According to G₀W₀@r2SCAN (with r2SCAN's spin-orbit coupling added), orthorhombic Al4 Bi2 O9 (space group Pbam) has a smallest direct bandgap in single-shot GW (G₀W₀) with spin–orbit effects of 4.70 eV and a computed energy of the minimum direct gap above Eg in G₀W₀ with SO coupling of 0.00 eV.

At the G₀W₀@r2SCAN (with r2SCAN's spin-orbit coupling added) level, Ca3MgTe2Se2 (space group Pmm2) shows a smallest direct bandgap in single-shot GW (G₀W₀) with spin–orbit effects of 3.02 eV and a computed energy of the minimum direct gap above Eg in G₀W₀ with SO coupling of 0.00 eV.

At the G₀W₀@r2SCAN (with r2SCAN's spin-orbit coupling added) level, KNaHgTe (space group F-43m) shows a smallest direct bandgap in single-shot GW (G₀W₀) with spin–orbit effects of 2.25 eV and a computed energy of the minimum direct gap above Eg in G₀W₀ with SO coupling of 0.00 eV.

At the G₀W₀@r2SCAN (with r2SCAN's spin-orbit coupling added) level, monoclinic Ga1 In2 N3 (space group Cm) shows a smallest direct bandgap in single-shot GW (G₀W₀) with spin–orbit effects of 1.22 eV and a computed energy of the minimum direct gap above Eg in G₀W₀ with SO coupling of 0.00 eV.

According to G₀W₀@r2SCAN (with r2SCAN's spin-orbit coupling added), orthorhombic Ag1 Cl4 Na1 Pd1 (space group Pcca) has a smallest direct bandgap in single-shot GW (G₀W₀) with spin–orbit effects of 3.05 eV and a computed energy of the minimum direct gap above Eg in G₀W₀ with SO coupling of 0.16 eV.

At the G₀W₀@r2SCAN (with r2SCAN's spin-orbit coupling added) level, monoclinic niobium dioxide (space group P2_1/c) shows a smallest direct bandgap in single-shot GW (G₀W₀) with spin–orbit effects of 1.23 eV and a computed energy of the minimum direct gap above Eg in G₀W₀ with SO coupling of 0.00 eV.

According to G₀W₀@r2SCAN (with r2SCAN's spin-orbit coupling added), orthorhombic Cd1 K2 Te2 (space group Ibam) has a smallest direct bandgap in single-shot GW (G₀W₀) with spin–orbit effects of 3.15 eV and a computed energy of the minimum direct gap above Eg in G₀W₀ with SO coupling of 0.00 eV.

At the G₀W₀@r2SCAN (with r2SCAN's spin-orbit coupling added) level, Rb2Sr8Te9 (space group R-3m) shows a smallest direct bandgap in single-shot GW (G₀W₀) with spin–orbit effects of 2.73 eV and a computed energy of the minimum direct gap above Eg in G₀W₀ with SO coupling of 0.00 eV.

At the G₀W₀@r2SCAN (with r2SCAN's spin-orbit coupling added) level, rhombohedral Cs1 Ir1 Te2 (space group R-3m) shows a smallest direct bandgap in single-shot GW (G₀W₀) with spin–orbit effects of 1.56 eV and a computed energy of the minimum direct gap above Eg in G₀W₀ with SO coupling of 0.16 eV.

According to G₀W₀@r2SCAN (with r2SCAN's spin-orbit coupling added), AsON (space group Pmn21) has a smallest direct bandgap in single-shot GW (G₀W₀) with spin–orbit effects of 2.14 eV and a computed energy of the minimum direct gap above Eg in G₀W₀ with SO coupling of 0.00 eV.

According to G₀W₀@r2SCAN (with r2SCAN's spin-orbit coupling added), tetragonal Al2 Mg1 Sb4 Sn1 (space group I-4) has a smallest direct bandgap in single-shot GW (G₀W₀) with spin–orbit effects of 0.93 eV and a computed energy of the minimum direct gap above Eg in G₀W₀ with SO coupling of 0.09 eV.

According to G₀W₀@r2SCAN (with r2SCAN's spin-orbit coupling added), orthorhombic As3 K1 Si3 (space group Pbam) has a smallest direct bandgap in single-shot GW (G₀W₀) with spin–orbit effects of 2.43 eV and a computed energy of the minimum direct gap above Eg in G₀W₀ with SO coupling of 0.04 eV.

At the G₀W₀@r2SCAN (with r2SCAN's spin-orbit coupling added) level, orthorhombic Cd1 Na2 Te2 (space group Ibam) shows a smallest direct bandgap in single-shot GW (G₀W₀) with spin–orbit effects of 2.61 eV and a computed energy of the minimum direct gap above Eg in G₀W₀ with SO coupling of 0.00 eV.

At the G₀W₀@r2SCAN (with r2SCAN's spin-orbit coupling added) level, rhombohedral Bi1 Na1 Se2 (space group R-3m) shows a smallest direct bandgap in single-shot GW (G₀W₀) with spin–orbit effects of 1.40 eV and a computed energy of the minimum direct gap above Eg in G₀W₀ with SO coupling of 0.11 eV.

According to G₀W₀@r2SCAN (with r2SCAN's spin-orbit coupling added), orthorhombic As1 In1 O3 (space group Pnma) has a smallest direct bandgap in single-shot GW (G₀W₀) with spin–orbit effects of 4.01 eV and a computed energy of the minimum direct gap above Eg in G₀W₀ with SO coupling of 0.12 eV.

At the G₀W₀@r2SCAN (with r2SCAN's spin-orbit coupling added) level, tetragonal lithium thiogallate (space group I-42d) shows a smallest direct bandgap in single-shot GW (G₀W₀) with spin–orbit effects of 4.87 eV and a computed energy of the minimum direct gap above Eg in G₀W₀ with SO coupling of 0.00 eV.

According to G₀W₀@r2SCAN (with r2SCAN's spin-orbit coupling added), CsLiO (space group Pnma) has a smallest direct bandgap in single-shot GW (G₀W₀) with spin–orbit effects of 4.68 eV and a computed energy of the minimum direct gap above Eg in G₀W₀ with SO coupling of 0.26 eV.

At the G₀W₀@r2SCAN (with r2SCAN's spin-orbit coupling added) level, cubic Be1 O4 Rb2 Si1 (space group F-43m) shows a smallest direct bandgap in single-shot GW (G₀W₀) with spin–orbit effects of 7.92 eV and a computed energy of the minimum direct gap above Eg in G₀W₀ with SO coupling of 0.00 eV.

At the G₀W₀@r2SCAN (with r2SCAN's spin-orbit coupling added) level, monoclinic Al1 As1 Be2 Ga1 Sb1 Te2 (space group P2_1) shows a smallest direct bandgap in single-shot GW (G₀W₀) with spin–orbit effects of 1.92 eV and a computed energy of the minimum direct gap above Eg in G₀W₀ with SO coupling of 0.00 eV.

At the G₀W₀@r2SCAN (with r2SCAN's spin-orbit coupling added) level, orthorhombic Cd1 Si1 Te3 (space group C222_1) shows a smallest direct bandgap in single-shot GW (G₀W₀) with spin–orbit effects of 2.01 eV and a computed energy of the minimum direct gap above Eg in G₀W₀ with SO coupling of 0.00 eV.

According to G₀W₀@r2SCAN (with r2SCAN's spin-orbit coupling added), Y3O3(OH)Se (space group R-3m) has a smallest direct bandgap in single-shot GW (G₀W₀) with spin–orbit effects of 3.85 eV and a computed energy of the minimum direct gap above Eg in G₀W₀ with SO coupling of 0.00 eV.

At the G₀W₀@r2SCAN (with r2SCAN's spin-orbit coupling added) level, orthorhombic Ag1 Mg3 O12 P3 Pd1 (space group Imma) shows a smallest direct bandgap in single-shot GW (G₀W₀) with spin–orbit effects of 3.45 eV and a computed energy of the minimum direct gap above Eg in G₀W₀ with SO coupling of 0.04 eV.

According to G₀W₀@r2SCAN (with r2SCAN's spin-orbit coupling added), monoclinic As2 O6 Pb1 (space group C2/c) has a smallest direct bandgap in single-shot GW (G₀W₀) with spin–orbit effects of 5.18 eV and a computed energy of the minimum direct gap above Eg in G₀W₀ with SO coupling of 0.00 eV.

At the G₀W₀@r2SCAN (with r2SCAN's spin-orbit coupling added) level, trigonal Ca1 Cd1 F6 Pb1 (space group P-3m1) shows a smallest direct bandgap in single-shot GW (G₀W₀) with spin–orbit effects of 6.94 eV and a computed energy of the minimum direct gap above Eg in G₀W₀ with SO coupling of 1.05 eV.